First-principles data

Formula, Space group, Method, Remark, Highest phonon wavenumber at q = 0 (without LO–TO splitting) [cm-1]
Zr4C2SSe, P-6m2, GGA-PBEsol, without LO-TO splitting, 576